Calculated properties

[MACE-MPA-0 (machine-learned potential)] TiMnRhGe (F4̄3m, #216): lowest q = 0 optical phonon frequency ν_opt (minus sign if imaginary) = 193.2 cm-1
[r2SCAN] Co₃SiAl₂ (P4/mmm, #123): lowest q = 0 optical phonon frequency ν_opt (minus sign if imaginary) = 158.6 cm-1
[SevenNet-0 (machine-learned potential)] LiLa2CuO2S2 (P-4m2): lowest q = 0 optical phonon frequency ν_opt (minus sign if imaginary) = 61.92 cm-1
[PBEsol] Nb₃W₅ (C2, #5): lowest q = 0 optical phonon frequency ν_opt (minus sign if imaginary) = 145.5 cm-1, electron-phonon coupling strength λ = 0.216, electron mean free path λ (300 K) = 19.88 nm
[PBEsol] Ta₄AuC₂As (P6̄m2, #187): lowest q = 0 optical phonon frequency ν_opt (minus sign if imaginary) = 66.55 cm-1, basal-plane resistivity due to electron-phonon scattering at 300 K = 25.13 micro-ohm cm, e-ph resistivity at 300 K (I ∥ c) = 57.33 micro-ohm cm, electron-phonon coupling strength λ = 0.312, electron mean free path λ (300 K) = 7.467 nm
[PBEsol] TaNb₃C₂N₂ (P6̄m2, #187): lowest q = 0 optical phonon frequency ν_opt (minus sign if imaginary) = 100.2 cm-1, basal-plane resistivity due to electron-phonon scattering at 300 K = 32.34 micro-ohm cm, e-ph resistivity at 300 K (I ∥ c) = 31.34 micro-ohm cm, electron-phonon coupling strength λ = 0.600, electron mean free path λ (300 K) = 4.242 nm
[HISS] ZrAgGa₂ (P4/mmm, #123), under 1.5 GPa: lowest q = 0 optical phonon frequency ν_opt (minus sign if imaginary) = 98.07 cm-1
[SG4] B20 CoSi (P213), +2.4% uniaxial strain along [110]: lowest q = 0 optical phonon frequency ν_opt (minus sign if imaginary) = 196.7 cm-1
[LDA] Bi₂STeCl₂ (P3m1, #156), ε_[0001] = -1%, uniaxial: lowest q = 0 optical phonon frequency ν_opt (minus sign if imaginary) = 26.21 cm-1
[PBEsol] Ag2ScInS4 (I-4), +1.2% shear strain between [001] and [100]: lowest q = 0 optical phonon frequency ν_opt (minus sign if imaginary) = 31.07 cm-1, ε∞ (isotropic average) = 7.163, orientationally averaged refractive index in the long-wavelength limit = 2.676
[r2SCAN] SrIn₄Bi₂ (C2/m, #12), keeping the BaIn₄Bi₂ lattice: lowest q = 0 optical phonon frequency ν_opt (minus sign if imaginary) = 22.09 cm-1
[HSE06+D3] BiSI (P2₁/m, #11), keeping the BiSBr lattice: lowest q = 0 optical phonon frequency ν_opt (minus sign if imaginary) = 46.78 cm-1
[SevenNet-0 (machine-learned potential)] Sc₂ZrO (P6₃/mmc, #194) (remark: doubtful: it relaxed to a cell whose proportions differ from the given one's by over 8%): lowest q = 0 optical phonon frequency ν_opt (minus sign if imaginary) = -316.4 cm-1
[PET-OMAD-S (machine-learned potential)] Zn₂SeTe (I4̄2d, #122): lowest q = 0 optical phonon frequency ν_opt (minus sign if imaginary) = 56.67 cm-1, mean phonon thermal conductivity κph at a temperature of 300 K = 10.17 W/(m·K), κph(300 K) perpendicular to the c axis = 10.35 W/(m·K), c-axis κ_lat at 300 K = 9.803 W/(m·K), mean phonon thermal conductivity κph at 300 K, excluding phonon-isotope scattering = 10.51 W/(m·K)
[HSE06] FrInTe₂ (P6₃/mmc, #194), keeping the FrLuTe₂ lattice: lowest q = 0 optical phonon frequency ν_opt (minus sign if imaginary) = 22.51 cm-1
[HISS] Ca₂PbSb₂ (Immm, #71): lowest q = 0 optical phonon frequency ν_opt (minus sign if imaginary) = 63.88 cm-1
[HSE06] FeB4 (Immm): lowest q = 0 optical phonon frequency ν_opt (minus sign if imaginary) = 441.7 cm-1
[PET-OMAD-S (machine-learned potential)] TiSe₂ (P4₂/mnm, #136): lowest q = 0 optical phonon frequency ν_opt (minus sign if imaginary) = 26.07 cm-1
[optB88-vdW] SnTe (R3̄m, #166), biaxial ε∥ = +0.75%, (0001) plane: lowest q = 0 optical phonon frequency ν_opt (minus sign if imaginary) = 39.34 cm-1
[LDA] Mg₂ZrO₄ (C2/m, #12): lowest q = 0 optical phonon frequency ν_opt (minus sign if imaginary) = 155.3 cm-1
[PBEsol] Sr3Cu2Mg2P4 (P-3m1): lowest q = 0 optical phonon frequency ν_opt (minus sign if imaginary) = 64.75 cm-1
[HSEsol] Nb₅Ru (P4/mmm, #123): lowest q = 0 optical phonon frequency ν_opt (minus sign if imaginary) = 85.65 cm-1
[r2SCAN] Ca₂V₂O₇ (C2/m, #12): lowest q = 0 optical phonon frequency ν_opt (minus sign if imaginary) = 119.4 cm-1, ε∞ (isotropic average) = 3.487, orientationally averaged refractive index in the long-wavelength limit = 1.867
[PBEsol] BaY2O2 (I4/mmm): lowest q = 0 optical phonon frequency ν_opt (minus sign if imaginary) = 34.21 cm-1